Computed values

a-InGaZnO$_4$ (cooling rate 3 K/ps), Ga atom (bonded to 5 O; 3.93 Å from the defect) at an O vacancy holding two H (charge 0; as two H on metals; the missing O was bonded to 1 In, 1 Ga and 2 Zn; nearest metals Ga at 1.9 Å, Zn at 2.2 Å, In at 2.4 Å, Zn at 2.5 Å and Ga at 3.5 Å) / r2SCAN meta-GGA (remark: such values missed their lab check; a learned potential made the glass) / ⁷¹Ga C_Q 16.3 MHz / electric-field-gradient (EFG) asymmetry η 0.47